DFT results

When fluorine substituting for oxygen (F_O) in lithiowodginite (LiO₈Ta₃) (8f position, fractional coordinates 0.15, 0.05, 0.06, synthesis conditions most favouring the defect) is calculated with r²SCAN with HSE06 band edges (remark: further charges may be stable), the defect formation energy with EF halfway between the VBM and CBM is -1.31 eV.